First-principles data

r²SCAN gives neutral Ag on the Mg site in Ca4MgAg3 (#123) (32-atom supercell, referenced to the pure elements) a defect formation energy of -0.70 eV.
HSE predicts that a neutral O vacancy defect (site 1 of 4) in AlSeO4F (#2) (28-atom supercell, referenced to the pure elements) (remark: doubtful: it includes the strain energy of another functional's geometry) has a defect formation energy of 1.02 eV.
rev-vdW-DF2 gives a neutral Se vacancy defect (site 1 of 4) in Sb6S2Se4Te3 (#1) (30-atom supercell, referenced to the pure elements) a defect formation energy of 1.45 eV.
r2SCAN+rVV10 predicts that a neutral O interstitial in Ti7CuAl6 (P2/m) (28-atom cell, from the pure elements) (remark: doubtful: it includes the strain energy of another functional's geometry) has a defect formation energy of -3.84 eV.